Simulation summary

CaZrN2 [R-3m], at 1.5 GPa; r²SCAN; lowest zone-centre optic mode frequency (negative when imaginary): 138.2 cm-1; direction-averaged lattice contribution to the thermal conductivity at 300 K: 14.64 W/mK; 300 K lattice thermal conductivity (LTC) transverse to the c axis: 16.77 W/mK; κ$_{ph}$ ∥ c at 300 K: 10.38 W/mK; direction-averaged lattice contribution to the thermal conductivity at 300 K with every element isotopically pure: 15.08 W/mK